The reaction O-H* + Ge(OMe)4 → O-Ge(OMe)3* + MeOH (first ligand exchange) on (101)-oriented alpha-cristobalite SiO$_{2}$ with a silanol number of 4.9 OH/nm2 (all single silanols) (1.63 nm² cell) was studied in rev-vdW-DF2//r2SCAN+rVV10 (remark: not checked against measurements), where its adsorption energy before reaction (negative if bound) equals -1.06 eV, its reaction energy (from the separated reactants to the separated products) equals -0.68 eV, its reaction energy (from the separated reactants to the separated products, at the best site found) equals -0.75 eV, its reaction energy (from the separated reactants to the adsorbed products, before desorption) equals -1.23 eV and its desorption energy of the gaseous product equals 0.55 eV.

Within rev-vdW-DF2//r2SCAN+rVV10, the etch step (*Ge)(*GeH)2GeI + I(g) → (*GeH)2GeI2 + *Ge• (I• breaking the Ge-Ge back bond) on Ge(110) with one H bonded to every outermost Ge atom (1.36 nm² cell) (remark: not checked against measurements; without the halogen atom's spin-orbit coupling) is found to have an adsorption energy before reaction (negative if bound) of -0.66 eV and a reaction energy (from the separated reactants to the product) of -0.72 eV.

The etch step (*N)2(*NH)SiCl + HF(g) → (*N)2(*NH)SiF + HCl(g) (HF replacing Cl) on β-Si$_{3}$N$_{4}$(0001) surface with 6.0 NH$_{2}$ groups and 6.0 NH groups per nm² (1.50 nm² cell) was studied in r2SCAN+rVV10 (remark: not checked against measurements), where its adsorption energy before reaction (negative if bound) equals -0.82 eV.